{"compound": "amorphous SiO₂ film surface with an areal OH density of 4.1/nm²", "system": "reaction [CHO2]* + MoCl5 → Cl* + [CHO2]MoCl4 at a full inhibitor layer of HCOOH (bound by HCOOH + OH* → CHO2* + H2O; 4.1 per nm²), less one molecule per cell,, 1.45 nm² cell", "method": "r²SCAN+rVV10", "remark": "not checked against measurements; a higher saddle may lie on the way; an unconfirmed saddle; one patch of a glass that a learned potential made; the slab has a lower form", "apparent activation energy relative to the separated reactants [eV]": 0.19, "ΔE‡ (from the adsorbed state) [eV]": 1.17}